| Crystal | Space group | Functional | Result |
|---|---|---|---|
| ScIr2O6 | P21/m | DFT-r2SCAN | shear modulus 89 GPa; Young's modulus 234 GPa |
| SrAl4O7 | C2/c | a fit to the RPA's screening (on r2SCAN's bands) | inverse range of the screening 1.36 Å⁻¹ |
| LiCeZnAs2 | P3m1 | r2SCAN+rVV10 | formation energy -1.04 eV per atom |
| SrPt4Bi12 | Im-3 | r2SCAN+rVV10 | shear modulus 18 GPa; Young's modulus 51 GPa |